Q: What does PBEsol on HSE06 geometries give for Na on Mg's site next to Na on Mg's site in MgO in Fm-3m (charge 0, spin 1, about D2h symmetry, nucleus: Mg with 6 O at 2.07 to 2.20 Å, 4.5 Å from the atom with the most spin, mean of 4 alike) (remark: HSE06, which gave the structure, may spread the hole too far; not a gapped ground state in this method)?
A: The CQ(²⁵Mg) is 2.37 MHz and the net spin within the atom's Voronoi cell is 0.001 electrons.